Calculations on Zr2VFe3 in P63/mmc with PBEsol yield a frequency of the lowest Γ-point optical mode (negative values denote imaginary frequencies) of 81.11 cm⁻¹.
With MACE-MPA-0 (machine-learned potential), we obtain for MgY2S3 in I4/mmm a frequency of the lowest Γ-point optical mode (negative values denote imaginary frequencies) of 83.31 cm⁻¹.